Task: estimate the PET-OMAD-S (machine-learned potential) result for ordered Mg0.5Cd0.5Te (No. 156) (remark: without LO-TO splitting).
Answer: highest-frequency Γ mode without LO–TO splitting 243 cm-1

Experimentally, Ni2Si (orthorhombic, Pnma) has a resistivity of 25 μΩ cm (approximate).
Q: What does r2SCAN meta-GGA give for the nickel silicide Ni2Si (No. 139)?
A: The phonon-limited in-plane resistivity ρ_ab at 300 K is 6.440 μΩ cm, the phonon-limited resistivity along the c axis at 300 K is 3.953 μΩ cm, the λ is 0.196 and the mean free path of electrons at 300 K is 20.25 nm.

In the lab, BeTe (F-43m) shows a smallest direct gap of 4.1 eV (298 K).
Task: estimate the HSE06@PBE result for B3 BeTe.
Answer: calculated minimum direct energy gap 4.430 eV

Q: What does DFT (PBEsol) give for B2 BePd?
A: The bulk modulus is 193 GPa.